Computed values

- MoO2Br2 + SiHCl3 → MoO2(SiCl3)Br + HBr (silylation, gas phase): CCSD(T)//ωB97X-D3(BJ) (remark: not checked against measurements; its basis overbinds saddles with such heavy atoms, so the barrier is probably too low) 298 K activation enthalpy for the singlet channel measured from the separated-reactant asymptote 169.7 kJ mol⁻¹
- bare W(110), reaction Hf(NMe2)4 → C8H23HfN4* + H* (by C-H scission; Hf(NMe2)4 = tetrakis(dimethylamido)hafnium) at a full inhibitor layer of ethanol (bound by EtOH → C2H5O* + ½ H2; 6.7 per nm²), 1.48 nm² cell: rev-vdW-DF2//r2SCAN+rVV10 (remark: not checked against measurements; a product has no bond to the surface, and might desorb; its electronic state is in doubt; the inhibitors move aside, over an unknown barrier) ΔE_rxn (separated reactants → adsorbed products) 0.55 eV
- an interstitial H2 molecule in amorphous In-Ga oxide (In:Ga = 2:1), mean over sites beside voids: HSE06 + transition-state theory with r2SCAN prefactors (remark: a learned potential made the glass; not checked against measurements) log10 of the lowest-energy-barrier H2 hop rate per second at 100 °C (charge 0) -4.1, log10 of the lowest-energy-barrier H2 hop rate per second at 250 °C (charge 0) 0.6, log10 of the lowest-energy-barrier H2 hop rate per second at 400 °C (charge 0) 3.2
- amorphous silicon oxycarbide with 9% C and no H (modelled as Si42C10O64), reaction Si-O + HF → Si-F + H-O of one molecule with one Si-O bond, at one 1.63 Å bond picked as typical, with the attacked Si bonded to 4 O, and the leaving O to 2 Si at an angle of 134° to the bond: rev-vdW-DF2 on r2SCAN+rVV10 geometries (remark: not checked against measurements; the glass is a bond-switching model) reactant complex energy with respect to the isolated molecule and the empty glass -0.28 eV
- clean Pt(111) surface, one impact of a neutral 6.8 eV Xe atom, 45° off-normal incidence, aimed along a line 1.34 Å from one top-layer Pt atom and 1.03 Å from another, substrate temperature 0 K: r2SCAN molecular dynamics (remark: not checked against measurements; one trajectory, not a mean) number of broken bonds remaining in the slab 0.00
- Al(N(CH3)2)(CH3)2 adsorbed on Mo(321): RPBE//rev-vdW-DF2 (remark: the same calculation in rev-vdW-DF2 missed its lab check on binding energies; some starts fell apart, so it may be short-lived) adsorption free energy in the harmonic approximation at 200 °C and 10 Pa -0.01 eV, adsorption free energy in the harmonic approximation at 300 °C and 10 Pa 0.29 eV, adsorption free energy in the harmonic approximation at 400 °C and 10 Pa 0.60 eV
- fluorinated bixbyite Y2O3(111) at a bridging F coverage of 3.1 nm⁻², surface Y atom (bonded to 5 O; 1.1 Å below the surface's top heavy atom; one of 3 alike): r2SCAN on r2SCAN+rVV10 geometries Bader effective charge of yttrium in the ground state 2.18 e, Bader charge on Y in the core-hole state, including the charge of the hole 2.48 e
- O2 as a molecular interstitial in an amorphous Ga2O3 matrix, EF = E_CBM, with respect to O2(g), site bordering a void, geometry at charge 0: spin-triplet O2, both O atoms without metal bonds: HISS (remark: a learned potential made the glass; not checked against measurements, and a related check on crystals missed; without dispersion; one site in one model) formation energy of the defect in the 0 charge state 1.32 eV, formation energy of the defect in the -1 charge state -0.13 eV, formation energy of the defect in the -2 charge state -1.61 eV
- amorphous Ta2O5 with 4.7 OH per 100 Å² of surface, reaction Hf(NEtMe)4 → Hf(NEtMe)3* + NEtMe* (Hf(NEtMe)4 = tetrakis(ethylmethylamido)hafnium), in-plane cell area 1.27 nm²: HSE06-D3(BJ)//r2SCAN+rVV10 (remark: r2SCAN+rVV10 missed its lab check on barriers; one patch of a glass that a learned potential made; other bonds change too; the slab has a lower form) transition-state energy relative to the separated reactants -1.51 eV
- Ru monomer on Co(0001) with a quarter of the first-layer atoms replaced by Ga: transition-state theory on r2SCAN+rVV10 with RPBE's prefactor (remark: not checked against measurements; the added element's arrangement is assumed; the prefactor is assumed, and may be tenfold off) rate per path of the adatom exchange mechanism with a surface-layer atom at 25 °C 2e-09 s⁻¹, rate per path of the adatom exchange mechanism with a surface-layer atom at 100 °C 3.1e-05 s⁻¹, rate per path of the adatom exchange mechanism with a surface-layer atom at 250 °C 1.9 s⁻¹, rate per path of the adatom exchange mechanism with a surface-layer atom at 400 °C 850 s⁻¹
- a-Si3N4 slab terminated by NH2 (4.3 nm⁻²) and NH (4.3 nm⁻²), reaction Mo(CO)6 → Mo(CO)5* + CO at a full inhibitor layer of butyltrihydroxysilane (bound by Si(nBu)(OH)3 + NH2* → SiC4H11O3* + NH3; 3.4 per nm²), less one molecule per cell,, surface cell area 1.16 nm², p = 10 Pa: transition-state theory on ωB97M-V//r2SCAN+rVV10 (remark: not checked against measurements; from a constrained structure, not a true saddle; its edge-sharing tetrahedra may be unusually reactive; one patch of a glass that a learned potential made; the reference layer relaxed to a lower form; the slab has a lower form; with estimated vibrations) log10(k/s⁻¹) from the adsorbed state at 250 °C -1.8
- 4H-silicon carbide, Zn_{C} center, polytype 4H, site C(h), charge state 0, 2 unpaired e⁻, defect conc. 1E20/cm³: HSE06 (partly with r2SCAN force constants) + T-matrix and Boltzmann transport (remark: the same calculation in r2SCAN missed its lab check; leaves out scattering by the defect's spin or reorientation; may not be converged in the phonon mesh; from a small supercell, whose images affect the defect strongly) κ_lat perpendicular to c at room temperature 142 W/m-K, c-axis lattice thermal conductivity κL at room temperature 130 W/m-K
- bare Si0.5Ge0.5(100), with buckled dimers (p(2×2)), BCl3 adsorbed, 1.22 nm² cell: r2SCAN+rVV10 (remark: one random arrangement of the alloy) minimum B(molecule)–Ge(surface) distance 3.29 Å
- Si2H6 on the Si-terminated (10-12) surface of NbSi2 precovered with 5.2 I/nm², slab cell with a surface area of 1.53 nm²: rev-vdW-DF2 (remark: this method missed its lab check on clean surfaces; the surface itself rearranges; an adsorbed state may be short-lived; it may split as it lands; it binds differently on the clean surface) change in adsorbate binding energy from the clean surface (positive = weakened, negative = strengthened) 0.54 eV
- organosilicate glass (SiCOH) with one methyl group to three Si (modelled as Si30C10O55H30), one NH3 molecule: transition-state theory on r2SCAN on r2SCAN+rVV10 geometries (remark: not checked against measurements; the glass is a bond-switching model; may hold only below about 10^5 Pa; uncertain by an order of magnitude or more; a real film may be far more permeable; in some cells what the saddle joins is unconfirmed, or a lower path may be missing, or the top is approximate, as no saddle converged) log₁₀[P/(mol m⁻¹ s⁻¹ Pa⁻¹)] for the dilute gas at 25 °C, 5-cell median -23.7
- diamond cubic silicon, As_{Si}–O_{i} center, charge +1, atom: Si with 1 O at 1.60 Å, 2 Si at 2.33 Å and 1 As at 2.39 Å, 1.6 Å from the defect: r2SCAN ΔSCF (remark: such values missed their lab check; one k-point can split like atoms by about 0.3 eV; the frozen core may make Si's shifts 10 to 20% too large) binding-energy shift of the Si 2p photoemission peak from its position in the defect-free material 1.42 eV, initial-state Si 2p binding-energy shift with respect to the pristine crystal 1.11 eV, ΔEB(Si 2p) due to final-state effects (vs. the pristine host) 0.31 eV
- intermediate in the gas-phase ligand-exchange reaction AlCl3 + AlI3 → AlCl2I + AlClI2, spin singlet, original and newly formed bonds coexisting: r2SCAN-D4//ωB97X-D3(BJ) (remark: not checked against measurements) ΔH(298 K) relative to separated reactants -108.9 kJ mol⁻¹
- Ge1 Si3 (P-4m2), Pd_{Ge} center, ordered alloy: DD-RSH-CAM shortest Pd–Si bond length, q = +1 2.36 Å, palladium displacement from the lattice site in the +1 charge state 0.06 Å, shortest Pd–Si bond length, q = 0 2.34 Å, palladium displacement from the lattice site in the 0 charge state 0.05 Å, shortest Pd–Si bond length, q = -1 2.32 Å, palladium displacement from the lattice site in the -1 charge state 0.02 Å
- Ir(111) with one fcc-bound O atom per four top-layer Ir atoms (2×2 periodicity), C atom (in C6H14NSi; bonded to H, N and 2 C; one of 2 alike) of reacted SiH3(NiPr2) (split into C6H14NSi (on Ir and O), 2 × H (on Ir) and OH (with O from the slab, with no bond to the surface)), at a coverage of 0.98/nm²: r2SCAN ΔSCF on r2SCAN+rVV10 geometries (remark: not checked against measurements; other products may be lower) core-level C 1s binding-energy shift (relative to C bonded to H, N and 2 C in gaseous SiH3(NiPr2), after adding the adsorbate-free surface's work function) -1.06 eV, initial-state part of the C 1s shift (relative to C bonded to H, N and 2 C in gaseous SiH3(NiPr2), after adding the adsorbate-free surface's work function) 0.84 eV, final-state (screening) part of the C 1s shift (relative to C bonded to H, N and 2 C in gaseous SiH3(NiPr2), after adding the adsorbate-free surface's work function) -1.90 eV
- formation of Si(CH3)3(NH2) and SiH3(OH) from Si(CH3)3(OSiH3) and NH3 in aqueous solution, 1 M undissociated species in pure water, implicit solvent only: r2SCAN-D4/SMD//B3LYP-D4 (remark: checked against only a few measurements) Gibbs free energy change for the reaction at 25 °C 61.6 kJ mol⁻¹
- one Ag atom on a substrate-free InSe single layer with an isolated Se vacancy in the uppermost Se plane, where the adatom comes to rest from above, 2D periodic sheet model with 63 atoms: HSE06+rVV10 on r2SCAN+rVV10 geometries top filled electronic level, measured from the vacuum level on the side where the atom sits -4.88 eV, E_LUMO vs. vacuum level on the side with the atom -4.16 eV
- bare NiAl (110) substrate, Cl atom (bonded to Al and 2 Ni of the surface) of reacted SiHCl3 (split into Cl2HSi (on Ni) and Cl (on Al and Ni)), at a coverage of 1.08/nm²: RPBE ΔSCF on r2SCAN+rVV10 geometries (remark: not checked against measurements; other products may be lower) Cl 2p3/2 core-electron binding energy shift (ΔCEBE) relative to Cl bound to Si in an isolated SiHCl3 molecule once the adsorbate-free substrate's work function is added -2.98 eV
- the gas-phase dissociation tBu-dad → (CH3)3CNCHCHN + tBu, parent molecule: 1,4-di-tert-butyl-1,4-diazabutadiene: ωB97M-V//ωB97X-D3(BJ) (remark: not checked against measurements) BDE at 0 K 3.17 eV
- *CH3NC(CH3)NCH + *O → *CH3NC(CH3)NC + *OH on Rh(111): optB88-vdW//rev-vdW-DF2 (remark: the same calculation in rev-vdW-DF2 missed its lab check) activation barrier from reactants adsorbed at infinite separation 1.53 eV
- α-AlF3(11-20), reaction Al(py)* + 3 F* → Al vacancy + AlF3(py)(g) (py = pyridine) at a top Al atom (originally bonded to 5 F), 1.39 nm² cell: r2SCAN+rVV10 (remark: not checked against measurements) energy change on desorption of the etch product 4.37 eV
- amorphous mixed oxide of indium, gallium and zinc in the atomic proportions 5:1:6, Zn atom (bonded to 4 O; 2.37 Å from the defect) at an O vacancy holding one H (charge +1; as H on metal; the missing O was bonded to 1 In and 3 Zn; nearest metals Zn at 1.8 Å, In at 2.1 Å, Zn at 2.4 Å, Zn at 2.4 Å and In at 3.6 Å): r2SCAN (remark: not checked against measurements; a learned potential made the glass; without the cell's charged background, about 0.2 eV higher per unit of positive charge; with the core hole its sign may differ) Zn 1s BE shift (initial state only) vs. mean Zn BE of the defect-free film 0.50 eV, defect-induced initial-state shift in the Zn 1s binding energy of the same atom 0.50 eV
- amorphous mixed oxide of indium, gallium and zinc in the atomic proportions 1:1:4, Zn atom (bonded to 4 O; to 5 O without the defect; 3.81 Å from the defect) at interstitial H (charge -1; as a hydroxyl; nearest metals Zn at 2.5 Å, Zn at 2.6 Å, In at 2.7 Å, In at 2.8 Å and Zn at 2.9 Å): LAK on r2SCAN geometries (remark: such values missed their lab check; a learned potential made the glass; it may ionize in a larger cell; metals trap two of the electrons, and in HSE06 such forms are almost never as stable as charge +1; the sign means little, as η is near 1) ⁶⁷Zn quadrupole coupling C_Q (eQV_zz/h) -15.3 MHz
- NH3 adsorbed on hydroxylated bixbyite In2O3(111), with 3.4 bridging OH per nm², coverage 0.56 per nm², intact: RPA+rSE@PBEsol//r2SCAN+rVV10 (remark: not checked against measurements) E_slab+ads − E_slab − E_ads,free -1.04 eV
- hydrogen interstitial close to the amorphous HfO2/amorphous SiO2 interface, depth of 3.8 Å in amorphous HfO2 from interface 1, 1 O neighbor(s) in charge state +1, 3 Hf neighbor(s) in charge state -1: HSE06 (remark: one site in one model; shallow levels aren't counted) stable charge state at the VBM of amorphous HfO2 1 e, equilibrium charge state at EF = EC in a-HfO2 -1 e
- a-InGaZnO4 at a low density of 4.75 g/cm³, O atom (neighbours Ga at 1.82 Å (which has 4 O), Zn at 1.86 Å (3 O), Zn at 1.88 Å (3 O); 3.32 Å from the defect) at an O vacancy (charge 0; the missing O was bonded to 1 In, 1 Ga and 1 Zn; nearest metals In at 1.7 Å, Ga at 1.7 Å, Zn at 2.4 Å, Ga at 3.0 Å and Zn at 3.7 Å): HSE06 on r2SCAN geometries (remark: such values missed their lab check; a learned potential made the glass) ¹⁷O quadrupolar coupling constant C_Q 5.28 MHz, electric-field-gradient (EFG) asymmetry η 0.14
- Ga1 Lu1 Pt1 (Pnma), r2SCAN cell and atomic positions, with c > a > b: HSE06 vF (Fermi-surface average) 6.89 ×10⁵ m/s
- pre-fluorinated monoclinic HfO2(-111) (rearranged, F-bearing) that has lost 4.6 O/nm² and gained 2 F in place of each lost atom, 1.31 nm² slab cell: r2SCAN+rVV10 (remark: a rebuilt layer, which a real surface needn't reach; from a provisional projection) mean back-bond ICOHP before the modification step for surface hafnium that takes up 1 added F (only bonds to fluorine and oxygen that remain intact) -4.30 eV, mean ICOHP of the unbroken Hf–F and Hf–O backbonds after surface modification (surface Hf bound to 1 of the added F atoms) -4.40 eV